Computed values

C34H32N4O8Zn2 (P-1, No. 2) / r²SCAN+rVV10 shifted to the HSE06 gap / long-wavelength index of refraction: 1.73 / ion-clamped dielectric constant: 3.01 / real refractive index (589 nm): 1.77 / birefringence Δn at long wavelengths: 0.201 / 589 nm birefringence: 0.223 / Abbe coefficient: 30
CaMgSi (Pnma, No. 62) / r2SCAN / EFG tensor eigenvalue Vzz for Ca: 1.24 ×10²¹ V/m² / asymmetry parameter η of the Ca EFG tensor: 0.26 / magnitude of the Ca quadrupole coupling constant: 1.23 MHz / highest pure quadrupole resonance frequency of calcium: 0.261 MHz / EFG tensor eigenvalue Vzz for Mg: 0.51 ×10²¹ V/m² / asymmetry parameter η of the Mg EFG tensor: 0.35
Br8CsPb2V (P-1, No. 2) / HSE06 / magnitude of the largest V magnetic moment within atomic spheres: 1.83 μB
BaBiO3 (C2/m) / r2SCAN / visible transmittance T_vis at a film thickness of 10 nm: 75 % / spectral extent of optical hyperbolicity: 1.05 eV / avg. Im ε_inter for λ from 800 to 2500 nm: 2.3
SiSe2 (P21/c) / r²SCAN+rVV10 / minimum silicon–selenium bond distance d_min: 2.27 Å
O7RuY3 (Amm2, No. 38) / r2SCAN / elastic constant C11: 298 GPa / elastic constant C12: 127 GPa / elastic constant C13: 77.5 GPa / elastic constant C22: 293 GPa / elastic constant C23: 93.5 GPa / elastic constant C33: 136 GPa
AuNb2Pd (P4/mmm, No. 123) / r2SCAN / NN Nb–Nb separation: 2.82 Å / minimum palladium–gold bond distance d_min: 2.82 Å
C13H16F3NO (P-1, No. 2) / r²SCAN+rVV10 / electron DOS effective mass: 5.0 m0 / electron effective density of states (Nc) at 300 K: 2.8e+20 per cm³ / splitting between the lowest and second-lowest conduction bands: 0.09 eV / valence-band hole effective mass: 26 m0 / hole DOS mass mdh: 11 m0 / valence band effective density of states Nv at 300 K: 9.6e+20 per cm³
AlHf3 (P63/mmc, No. 194) / r2SCAN / hafnium 5d occupation number per atom: 3.1 / occupied Hf 5d band centre relative to EF: -1.61 eV / aluminum 3p occupation number per atom: 2.3 / occupied Al 3p band centre relative to EF: -2.55 eV
Pt2ZnZr (Pmmn, No. 59) / r2SCAN / average QTAIM atomic volume of Zr: 12.2 Å3 / average QTAIM atomic volume of Pt: 20.3 Å3 / average QTAIM atomic volume of Zn: 12.0 Å3
Bi2Sc6SnTe3 (C2/m, No. 12) / r²SCAN+rVV10 / minimum scandium–tin bond distance d_min: 2.86 Å / minimum scandium–bismuth bond distance d_min: 2.94 Å / minimum scandium–tellurium bond distance d_min: 2.96 Å
L21 AlCu2Sc / r2SCAN / ΔEf: -0.43 eV atom⁻¹